Relaxed structures from a DFT study of Li on Mg's site next to N on O's site in MgO (Fm-3m)

They can include metastable forms, forms that only their symmetry keeps from distorting, and reference structures, such as a clean host or a free molecule. Many lattices were held, and may come from another functional. Learned potentials proposed many of the starting structures, and made any amorphous part.

A supercell with the defect (1 Li, 79 Mg, 1 N and 79 O atoms, charge +3, net moment 1 μB), relaxed in HSE06:
160
Lattice="4.2038 8.4076 -8.4076 8.4076 8.4076 4.2038 8.4076 -8.4076 4.2038" pbc="T T T"
Mg 4.205 6.211 -6.363
O 6.277 6.403 -6.369
O 8.404 4.21 -6.301
Mg 8.443 10.534 -6.282
Mg 6.431 8.437 -6.121
O 4.216 6.358 -4.259
O 8.384 2.104 -4.201
Mg 10.41 2.052 -4.2
O 2.109 4.198 -4.196
Mg 4.201 4.195 -4.204
O 6.292 4.217 -4.215
Mg 8.397 4.203 -4.209
O 10.561 4.157 -4.201
Mg 12.612 4.377 -4.2
Mg 6.297 6.296 -4.19
O 8.398 6.313 -4.225
Mg 10.502 6.325 -4.212
O 6.279 8.421 -4.177
Mg 8.44 8.412 -4.163
O 10.504 8.411 -4.216
O 8.403 10.501 -4.203
Mg 10.513 10.509 -4.203
O 10.497 12.597 -4.206
O 12.766 1.782 -4.004
N 13.314 0.604 -3.6
O 12.762 0.201 -2.422
Mg 10.419 0.005 -2.159
O 8.397 0 -2.106
Mg 4.205 2.094 -2.102
O 6.291 2.096 -2.093
Mg 8.387 2.109 -2.102
O 10.544 2.094 -2.119
O 14.73 2.114 -2.091
O 4.188 4.198 -2.093
Mg 6.303 4.202 -2.106
O 8.41 4.198 -2.119
Mg 10.493 4.218 -2.112
O 12.62 4.229 -2.12
Mg 14.734 4.255 -2.068
O 6.296 6.303 -2.108
Mg 8.402 6.297 -2.111
O 10.509 6.302 -2.123
Mg 12.611 6.342 -2.091
O 14.707 6.316 -2.094
Mg 16.814 6.311 -2.098
O 8.403 8.403 -2.109
Mg 10.514 8.41 -2.115
O 12.609 8.413 -2.103
Mg 14.708 8.411 -2.101
O 16.802 8.409 -2.107
Mg 8.412 10.516 -2.1
O 10.509 10.51 -2.11
Mg 12.61 10.499 -2.106
O 14.707 10.501 -2.091
Mg 16.801 10.502 -2.101
Mg 10.506 12.598 -2.108
O 12.617 12.592 -2.1
Mg 14.713 12.565 -2.092
O 2.075 2.04 -2.002
Mg 12.591 2.269 -1.939
O 10.569 0.009 -0.059
Mg 6.341 -2.119 0.006
O 8.431 -2.108 0.001
Mg 10.526 -2.093 -0.018
Mg 4.41 -0.006 -0.001
O 6.361 -0.004 0.002
Mg 8.429 0 -0.007
O 4.189 2.057 0.014
Mg 6.342 2.117 0.001
O 8.425 2.099 -0.014
Mg 10.499 2.101 0.009
O 12.622 2.089 0.022
Mg 2.228 2.292 0.03
Mg 4.242 4.248 0.005
O 6.305 4.197 -0.006
Mg 8.412 4.196 -0.014
O 10.526 4.204 -0.005
O 14.7 4.21 0.011
Mg 16.813 4.204 0.008
Mg 12.612 4.25 0.049
Mg 6.31 6.304 -0.004
O 8.416 6.287 -0.021
Mg 10.506 6.294 -0.033
O 12.597 6.319 0.016
Mg 14.706 6.313 0.013
O 16.797 6.292 0.005
Mg 18.876 6.264 -0.006
Mg 8.39 8.387 -0.04
O 10.512 8.407 -0.043
Mg 12.615 8.41 -0.016
O 14.694 8.405 0.015
Mg 16.782 8.389 -0.019
O 18.846 8.389 -0.019
Mg 10.516 10.515 -0.04
O 12.594 10.502 0.02
Mg 14.7 10.504 0.004
Mg 14.732 2.136 0.05
Mg 12.61 0.007 0.167
Mg 10.468 8.393 1.93
O 8.415 8.384 2.026
Mg 6.319 -4.218 2.114
Mg 10.508 -4.182 2.091
Mg 4.211 -2.109 2.094
O 6.313 -2.103 2.099
Mg 8.423 -2.079 2.088
O 10.519 -2.094 2.092
Mg 12.612 -2.107 2.121
O 4.19 0.011 2.056
Mg 6.347 0.005 2.114
O 8.428 0.004 2.087
Mg 10.505 0.005 2.122
O 12.611 0.001 2.141
Mg 14.72 0.002 2.131
O 6.31 2.097 2.093
Mg 8.415 2.097 2.097
O 10.521 2.092 2.097
Mg 12.614 2.117 2.14
O 14.714 2.111 2.115
O 4.203 4.204 2.094
Mg 6.311 4.201 2.099
O 8.418 4.185 2.083
Mg 10.508 4.172 2.093
O 12.604 4.217 2.123
Mg 14.716 4.215 2.118
O 16.82 4.212 2.107
O 6.31 6.302 2.1
Mg 8.407 6.258 2.057
O 10.498 6.346 2.148
Mg 12.599 6.317 2.121
O 14.7 6.314 2.123
Mg 16.808 6.299 2.101
O 18.957 6.337 2.085
Mg 14.734 8.406 2.091
O 8.426 -4.256 2.156
O 12.546 8.411 2.168
Li 7.985 7.96 3.761
O 10.486 -4.17 4.215
O 8.408 -2.057 4.195
Mg 10.525 -2.062 4.21
O 12.613 -2.101 4.208
Mg 8.413 0.015 4.205
O 10.511 0.006 4.207
Mg 12.608 0.003 4.215
O 14.71 0.001 4.2
O 8.405 2.093 4.197
Mg 10.509 2.085 4.21
O 12.624 2.104 4.222
Mg 14.716 2.103 4.202
O 16.829 2.103 4.193
Mg 8.385 4.156 4.184
O 10.515 4.156 4.211
Mg 12.623 4.186 4.217
O 14.719 4.208 4.223
Mg 16.826 4.202 4.201
Mg 10.468 6.127 4.194
O 8.412 6.224 4.182
O 12.552 6.36 4.216
Mg 16.82 2.045 6.22
Mg 14.675 -0.006 6.27
O 14.753 2.088 6.345
